First-principles data

[LDA] magnesium- and zirconium-codoped wurtzite GaN, with 8.33% and 8.33% of cation sites occupied, respectively, (0001)-oriented film at +2% biaxial strain, single Ga40Mg4Zr4N48 special quasirandom structure, monodomain (remark: not checked against measurements): elastic constant C11 = 294 GPa, elastic constant C12 = 113 GPa, elastic constant C13 = 101 GPa, elastic constant C33 = 286 GPa, elastic constant C44 = 88 GPa
[transition-state theory on optB88-vdW//r²SCAN+rVV10] amorphous Si3N4 with 4.3 NH2 and 4.3 NH per nm², reaction Ru(chd)(CO)3 → RuC9H8O3(NH2)* (in which the surface's Si-N bond parts, with what it took from the surface in brackets; Ru(chd)(CO)3 = tricarbonyl(1,3-cyclohexadiene)ruthenium) at a full inhibitor layer of acetylacetone (enol) (bound by Hacac + NH2* → C5H7O2* + NH3; 3.4 per nm²), less one molecule per cell,, 1.16 nm² cell, gas at 10 Pa (remark: not checked against measurements; a lower path may exist; its edge-sharing tetrahedra may be unusually reactive; one patch of a glass that a learned potential made; the slab has a lower form; with estimated vibrations): lg(k/s⁻¹) for the reaction starting from the adsorbed state, 250 °C = -5.8